Computed values

Crystal	Space group	Functional	Formation energy [eV/atom]
Sr4Rh3Zn	Pmm2, orthorhombic	DFT-r2SCAN	-0.28
CrV2Te2Se4	Pc, monoclinic	r2SCAN+rVV10	-0.60
Rb2MgPa2Se6	C2/m, monoclinic	r2SCAN+rVV10	-1.59
Fe4Ni	Fmmm	DFT-r2SCAN	-0.02
Y4Mg3Mn2	P2/m, monoclinic	DFT-r2SCAN	-0.04
La6Pt3C	P21/c, monoclinic	DFT-r2SCAN	-0.81
MgNiRh2C	P4/mmm, tetragonal	DFT-r2SCAN	-0.26
PrRhGe	Pnma, orthorhombic	DFT-r2SCAN	-0.92
Ba2Au7Ga12	P-3	DFT-r2SCAN	-0.38
BiInNbO6	P42nm, tetragonal	DFT-r2SCAN	-1.95
Co3Sn4	C2/m, monoclinic	DFT-r2SCAN	0.07
Li2TiS3	C2/m, monoclinic	DFT-r2SCAN	-1.55
NaInSnS4	I-4, tetragonal	r2SCAN+rVV10	-0.79
V2Te3	P-1, triclinic	DFT-r2SCAN	-0.57
CaAg3In2	P63/mmc, hexagonal	DFT-r2SCAN	-0.25
Ag6Zn6Sn	Immm	DFT-r2SCAN	0.00